Simulation summary

Crystal  Space group  Method  Interband ε2 averaged over 800–2500 nm
tetragonal Y2CrGaC  P4/mmm  DFT (r2SCAN)  20